Calculated properties

DFT-r2SCAN run on lanthanum gadolinium oxide [No. 62] finished: cell volume per atom = 15.8 A^3/atom
DFT-HSE06 run on Li3DySb2 [No. 164] finished: undoped conductivity σ divided by scattering time τ at 300 K = 0.20 ×10¹⁸ per Ω m s, undoped conductivity σ divided by scattering time τ at 600 K = 1.7 ×10¹⁸ per Ω m s, undoped conductivity σ divided by scattering time τ at 900 K = 4.3 ×10¹⁸ per Ω m s